Computed values

| crystal | case | theory | shortest distance from the central tantalum atom to a ligand hydrogen atom [Å] | largest Ta–H separation between centre and ligand [Å] | smallest angle between two Ta–H bonds at the same Ta atom [degrees] | largest hydrogen–tantalum–hydrogen bond angle [degrees] |
|---|---|---|---|---|---|---|
| gaseous TaH5⁻ | doublet, anion of: tantalum pentahydride | ωB97X-D3(BJ) | 1.798 | 1.842 | 71 | 141 |